Calculated properties

formula, symmetry, functional, calculated direct band gap [eV]
Al4InPAs4, Imm2, PBE0+SOC, 2.561